Computed values

formula; space group; system; method; calculated band gap [eV]
HgZnSSe; R3m; -1.5% biaxial strain in the (0001) plane; LDA; 0.0
Ag2Al; Fm-3m; -; r²SCAN; 0.0
PtSrSb₂; Cmmm; -; r²SCAN; 0.0
Zr2FeIn; P4/mmm; -; PBEsol+DMFT; 0.0
Zn₂HgMgSe₄; P4̄m2; ε_biax = -3% in the (001) plane; WC; 0.9
silver tetraiodozincate (Ag₂ZnI₄); P4̄2m; -; DD-PBE0; 3.6
InZnAgTa; P4mm; -; r²SCAN; 0.0
TaPtIn; F-43m; -; GGA-PBEsol; 1.0